Compound & Symmetry & System & Theory & Result \\
\hline
ZnPSe$_{2}$S & P$\bar{1}$ & - & PBEsol+D3(BJ) & volume per atom 20 Å³/atom \\
Ca$_{4}$In & I4/m & - & DFT (LDA) & second-order elastic constant C$_{44}$ 19.94 GPa; ν$_{VRH}$ 0.324; polycrystalline longitudinal elastic wave velocity v$_{l}$ 3.703 km/s; transverse sound velocity v$_{t}$ of the polycrystalline aggregate 1.892 km/s; Θ$_{D}$ (elastic) 194.7 K \\
wolframite-type ScNbO$_{4}$ & - & +3% biaxial strain in the (001) plane & r2SCAN+D3(BJ) & strain energy E$_{s}$ 18.58 meV per atom; mean in-plane stress σ$_{∥}$ (positive = tensile) 8.251 GPa \\
HfSnO$_{4}$ & I$\bar{4}$m2 & - & PET-OMAD-S (machine-learned potential) & mean κ$_{lat}$ (T = 300 K) 16.86 W/m-K; in-plane (⊥ c) lattice thermal conductivity at 300 K 20.41 W/m-K; κ$_{ph}$ ∥ c at 300 K 9.766 W/m-K; directionally averaged lattice thermal conductivity at 300 K without isotope scattering 17.05 W/m-K \\